First-principles data

Rb2Li2HfO4 in C2/m by DFT (r2SCAN) => ΔHf -2.44 eV/atom
Sm2ReO5 in P4/n by DFT (r2SCAN) => ΔHf -3.05 eV/atom
Fe2ZrGe in Fm-3m by DFT (r2SCAN) => ΔHf -0.11 eV/atom
Zr2MnCu in P4/mmm by DFT (r2SCAN) => ΔHf -0.08 eV/atom
Sc7C2Cl10 in C2/m by DFT (r2SCAN) => ΔHf -2.06 eV/atom
Mg2AgGe2 in P4/mbm by DFT (r2SCAN) => ΔHf -0.08 eV/atom
HfCo5 in P6/mmm by DFT (r2SCAN) => ΔHf -0.08 eV/atom
CaYPdAu in Amm2 by DFT (r2SCAN) => ΔHf -0.85 eV/atom
Pa3UN7 in Cmcm by DFT (r2SCAN) => ΔHf -1.89 eV/atom
Y10Si3Sb3 in P-62m by DFT (r2SCAN) => ΔHf -0.92 eV/atom
C14H10N2NiO4S4 in P-1 by r²SCAN+rVV10 => ΔHf -0.23 eV/atom
La6Mg2CoN in I4/m by DFT (r2SCAN) => ΔHf -0.30 eV/atom
CaLa4Y in P4/mmm by DFT (r2SCAN) => ΔHf 0.03 eV/atom
ScPd6Sn in P4/mmm by DFT (r2SCAN) => ΔHf -0.68 eV/atom
barium gallate in Cc by DFT (r2SCAN) => ΔHf -2.40 eV/atom
ZrMnAs in I4/mmm by DFT (r2SCAN) => ΔHf -0.86 eV/atom
NaAc3S4 in Pm-3m by r²SCAN+rVV10 => ΔHf -2.23 eV/atom
CsMnICl6 in C2 by r²SCAN+U+rVV10 => ΔHf -1.09 eV/atom
Ba2Ga6O11 in Pnnm by DFT (r2SCAN) => ΔHf -2.37 eV/atom
LaIr3AuB in P6/mmm by DFT (r2SCAN) => ΔHf -0.60 eV/atom
Y4MgGe4 in Pnma by DFT (r2SCAN) => ΔHf -0.92 eV/atom
LaSiAs3 in Pna21 by DFT (r2SCAN) => ΔHf -0.80 eV/atom
YMg14Sn in Amm2 by DFT (r2SCAN) => ΔHf -0.06 eV/atom
Zr3CrMn8 in P1 by DFT (r2SCAN) => ΔHf -0.05 eV/atom
Fe2GaCl8 in Cm by r²SCAN+U+rVV10 => ΔHf -1.07 eV/atom
Tl2PbAt4 in Cmmm by r²SCAN+rVV10 => ΔHf -0.54 eV/atom
V2MoFe in P4/mmm by DFT (r2SCAN) => ΔHf -0.08 eV/atom
GdNpO5 in C2/c by DFT (r2SCAN) => ΔHf -3.08 eV/atom
Y2NiIrAl in Imm2 by DFT (r2SCAN) => ΔHf -0.76 eV/atom
K2H2Po in C2/c by r²SCAN+rVV10 => ΔHf -0.65 eV/atom
Zr2CAs in P63/mmc by DFT (r2SCAN) => ΔHf -1.14 eV/atom
Ba2MgBi3 in Pnma by r²SCAN+rVV10 => ΔHf -0.86 eV/atom